First-principles data

| compound | space group | system | functional | remark | result |
|---|---|---|---|---|---|
| orthorhombic ordered Mg$_{0.5}$Zn$_{0.5}$Te | Pmc2$_1$, #26 | -1.2% biaxial strain parallel to (100) | DFT-HSE06 | - | theoretical bandgap 2.54 eV |
| monoclinic Pb$_5$CdS$_6$ | C2/m, #12 | - | DFT-r2SCAN | - | volume per atom 25.6 Å³/atom |
| tetragonal SrAuZn$_2$Sn | I4mm, #107 | - | PET-MAD-S 1.6 (machine-learned potential) | - | bulk modulus B 61 GPa |
| cubic ordered W$_{0.625}$Mo$_{0.375}$ | Im-3m, #229 | at the lattice parameters of Ta$_5$Mo$_3$ | DFT-r2SCAN | - | intrinsic resistivity at 300 K 8.2 uOhm cm |
| spinel MgV2O4 | Fd-3m | -0.8% uniaxial strain along [001] | DFT-r2SCAN | not the ground state; doubtful: the result may have an error that comes from the set-up or the analysis; without LO-TO splitting | highest-frequency Γ mode without LO–TO splitting 705 1/cm |
| orthorhombic MgCuAl | Imma, #74 | at a pressure of 15 GPa | EAM (force field) | without LO-TO splitting | highest-frequency Γ mode without LO–TO splitting 440 1/cm |
| tetragonal ordered BeS$_{0.5}$Se$_{0.5}$ | I-42d, #122 | - | PET-OMat-S (machine-learned potential) | - | heat of formation -0.94 eV atom⁻¹ |
| BaZnAsI | R-3m | - | PET-OMat-S+D3(BJ) (machine-learned potential) | - | min. optical phonon freq. at Γ (imag. as negative) 23.39 1/cm |